First-principles data

[r²SCAN] La-Th-Co compound LaThCo4 (space group R3m): K_0 = 93 GPa
[r²SCAN] MgTi2Ir3 (space group P4/mmm): K_0 = 185 GPa
[r²SCAN+rVV10] PbTi3O7 (lead titanium oxide) (space group P21/m): K_0 = 155 GPa
[r²SCAN] Li4Fe3GaO8 (space group R-3m): K_0 = 133 GPa